rhombohedral BaSr₇MnTi₇O₂₄ in R3m, No. 160 / r2SCAN+U / magnetic moment: 0.0 μB per atom